Simulation summary

formula & space group & case & theory & remark & surface energy γ [J/m2] \\
\hline
tetragonal Na3 Sn1 & I4/mmm & (110) facet & r2SCAN & - & 0.35 \\
hexagonal Ca3 O5 Si1 & P6$_{3}$mc & (0001) facet & r2SCAN & may be polar & 1.41 \\
tetragonal Ga1 In2 P3 & I-4m2 & (101) facet & r2SCAN & may be polar & 1.03 \\
trigonal Ba2 Ni1 Sn6 & P-3m1 & (11-20) facet, without spin polarization & r2SCAN & - & 0.44 \\
monoclinic O9 S2 Zn3 & P2$_{1}$/m & (10-2) facet & r2SCAN & - & 0.56 \\
tetragonal Na1 Ni4 Zn8 & I4/mmm & (111) facet, without spin polarization & r2SCAN & - & 1.33 \\
NaTlBi4 & Cmcm & (110) surface & r²SCAN+rVV10 & perhaps lowered by a distortion & 0.41 \\
cubic La1 O4 Pd3 & Pm-3n & (221) facet & r2SCAN & - & 1.34 \\
orthorhombic Al5 Pd2 Sr1 & Immm & (001) facet & r2SCAN & - & 1.29 \\
monoclinic Bi2 Br3 I6 K3 & P2$_{1}$/c & (001) facet & r²SCAN+rVV10 & - & 0.14 \\
trigonal O6 Pm1 Sb1 Ti1 & P312 & (11-20) facet & r2SCAN & - & 1.30 \\
MnCo7 & Im-3m & (321) surface & r2SCAN & - & 2.65 \\
cubic Au2 Mg1 Th1 & Fm-3m & (110) facet & r2SCAN & - & 1.12 \\
trigonal Ba1 F6 Na1 Y1 & P3 & (01-11) facet & r2SCAN & - & 0.46 \\
Na2BrCl & R-3m & (10-14) surface & r²SCAN+rVV10 & - & 0.25 \\
LiHgAsO4 & Pnma & (010) surface & r2SCAN & - & 0.53 \\
trigonal Br6 Cd2 Co1 & P-31m & (11-23) facet & r²SCAN+rVV10 & - & 0.24 \\
SrCu4As2 & R-3m & (11-20) surface & r2SCAN & - & 0.82 \\
orthorhombic Nb1 Rh3 Ta2 & Pmma & (001) facet & r2SCAN & - & 2.41 \\
Mg15ZnTa8N24 & P1 & (010) surface & r2SCAN & - & 1.30 \\
rhombohedral Hf1 N4 Y4 & R-3m & (0001) facet & r2SCAN & - & 1.20 \\
NaAsS2 & P21/c & (100) surface & r2SCAN & - & 0.15 \\
orthorhombic Hf1 Si2 Ti3 & Fmm2 & (100) facet & r2SCAN & - & 2.35 \\
triclinic Cr1 Mo15 O48 Y16 & P-1 & (10-1) facet & r²SCAN+U & - & 1.61 \\